{"formula": "(0001)-oriented wurtzite Al₀.₆₇Sc₀.₃₃N between short-circuited titanium-terminated TiN(111) electrodes", "case": "8 cation planes thick, ordered alloy with zigzag chains of the rarer cation, rock-salt TiN strained to fit the film, abrupt single-domain model, with 1/3 H added for each outermost cation at its top interface, polarized toward the top interface, planes counted from the interface that the polarization points away from", "xc": "r²SCAN+rVV10", "remark": "not checked against measurements; the electrode is strained by up to 5.6%", "Bader charge averaged over the cations in cation plane 7 [e]": 2.23, "Bader charge averaged over the cations in cation plane 8 [e]": 1.82}